Simulation summary

Mn_1 on Os(0001) by r²SCAN+rVV10 (remark: this method missed its lab check on barriers) -> hopping barrier along the easiest diffusion direction 0.201 eV
single Co adatom on a single pseudomorphic layer of Ir on Cu(111) by r²SCAN+rVV10 (remark: not checked against measurements; probably depends on the cell's size; the added element's arrangement is assumed) -> hopping barrier along the easiest diffusion direction 0.268 eV
a single Al adatom on monolayer 1T-HfS2 by rev-vdW-DF2 (remark: the same calculation in r2SCAN+rVV10 missed its lab check on barriers) -> hopping barrier along the easiest diffusion direction 0.144 eV
Ag_1 on Al(110) by RPBE (remark: the same calculation in r2SCAN+rVV10 missed its lab check on barriers) -> hopping barrier along the easiest diffusion direction 0.409 eV, adatom migration barrier for hopping in the second most favourable direction 0.625 eV, E_a (exchange mechanism, adatom with surface atom) 0.366 eV